Crystal; Symmetry; Case; Theory; Remark; Result; experiment
Sc4BBi2; I4/mmm; (001) surface, 7.5 Å film; SevenNet-l3i5 (machine-learned potential); -; surface energy 0.5 J/m2; -
V₂Te₃; C2/m, #12; -; r2SCAN+D3(BJ)+SOC; -; density of states within about 0.2 eV of the Fermi level 0.551 states/eV per atom; -
Co₃Ni; P6₃/mmc, #194; W substitutional on Ni (WNi), on 1 of 6 sublattice sites; vdW-DF-cx; doubtful: it includes the strain energy of another functional's geometry; substitution energy 0.7 eV; -
Nb5Al3; I4/mcm; (101) surface, 6.8 Å film; r2SCAN; -; work function 4.4 eV; -
ordered Ba₀.₅Sr₀.₅Al; Cmcm, #63; (110) slab, thickness t = 8.8 Å; r2SCAN; -; calculated band gap 0.0 eV; -
Ti₂Mo₂Rh; I4/mmm, #139; Mn substitutional on Mo (MnMo), on 1 of 10 sublattice sites; r2SCAN; -; density of states within about 0.4 eV of the Fermi level 0.545 states/eV per atom; -
HfTi2MoN4; P-3m1; neutral Hf-on-Ti antisite, 32-atom cell; r2SCAN+SOC; -; density of states within about 0.4 eV of the Fermi level 0.440 states/eV per atom; -
CoTeBr; Pmmn, #59; neutral Br-on-Te antisite (BrTe), periodic cell with 24 atoms; rVV10; -; "density of states within about 0.4 eV of the Fermi level 0.716 states/eV per atom; spin polarisation near the Fermi level -3.87 %; net spin moment of the cell 0.937 μB; largest spin moment on one atom 0.521 μB"; -
rhombohedral perovskite BiAlO₃; -; vanadium substitutional on Bi, on 1 of 8 sublattice sites; r2SCAN; -; "lattice constant a 5.336 Å; lattice constant c 13.29 Å; mean distance from the doped site to its 6 nearest neighbours 2.154 Å; change in volume per atom -1.841 %"; -
Y₄Hf₂As₃P₃; Cm, #8; -; PET-OMat-S (machine-learned potential); -; "shear modulus (Hill average) 60.82 GPa; Young's modulus (Hill average) 150.4 GPa; highest zone-centre vibration of the computed cell 306.9 cm⁻¹; energy of mixing from Y2HfP3 and Y2HfAs3 in the P-3m1 structure 8.397 meV/atom; Poisson's ratio (Hill average) 0.236; longitudinal speed of sound in a polycrystal 5.196 km/s"; -
Sc₃Zr; P6̄m2, #187; Na substitutional on Zr (NaZr), on 1 of 9 sublattice sites; r2SCAN; -; density of states within about 0.4 eV of the Fermi level 1.483 states/eV per atom; -
Ba3NiO4; R-3c; W substituting for Ni, 1 in 4; HSE06; doubtful; calculated widest gap near the Fermi level 0.738 eV; -
SrAuZn; Pnma; -; PET-OMat-S (machine-learned potential); -; "shear modulus (Hill average) 16.66 GPa; Young's modulus (Hill average) 44.54 GPa; highest zone-centre vibration of the computed cell 143.6 cm⁻¹; Poisson's ratio (Hill average) 0.336; longitudinal speed of sound in a polycrystal 2.916 km/s; transverse speed of sound in a polycrystal 1.448 km/s"; -
ZrTa₃Pt₂Ge₄; Cm, #8; -; SevenNet-0 (machine-learned potential); -; highest zone-centre vibration of the computed cell 240.9 cm⁻¹; -
ScZr₄Cu; P4/mmm, #123; (110) slab, thickness t = 6.7 Å; vdW-DF-cx; -; work function 3.0 eV; -
NaLiZnO₂; P3m1, #156; K substitutional on Na (KNa), on 1 of 9 sublattice sites; HSEsol; -; "calculated widest gap near the Fermi level 3.297 eV; calculated gap between filled and empty levels 3.297 eV"; -
AgTlO2; R-3m; (11-20) surface, 3.4 Å film; HSE06; doubtful: this k-mesh is coarse for a metal; ionization potential 6.3 eV; -
alpha-Ga₂O₃; R3̄c, #167; Hf substitutional on Ga (HfGa), dopant: Hf, 3.57%; HSE06; -; "calculated widest gap near the Fermi level 4.363 eV; calculated gap between filled and empty levels 0.000 eV"; undoped Ga2O3 (α, corundum, R-3c): band gap 5.1 eV
Mo5Se8Te2; -; neutral Te-on-Se antisite (site 4 of 8) in a sheet, 30-atom cell; r2SCAN+rVV10; doubtful; ionization potential 5.3 eV; -
Mg₂HgSe₂Te; Cmc2₁, #36; -; GLLB-SC; -; hole mass (harmonic mean over directions) 0.505 m_e; -
RbBeI3; C2/m; -; HSE06; -; calculated band gap 4.9 eV; -
SrCuGa2Al; I-4m2; -; MS-B86bl; doubtful: it includes the strain energy of another functional's geometry; formation energy -0.4 eV/atom; -
FeZrF6; Fm-3m; neutral Fe vacancy, 32-atom cell, from the pure elements; r2SCAN; doubtful: the run may have ended in a false, metastable or unconverged electronic or spin state; formation energy 1.9 eV; -
Rh7Ni2; P-31m; (0001) surface, 12.8 Å film; r2SCAN+rVV10; -; work function 5.1 eV; -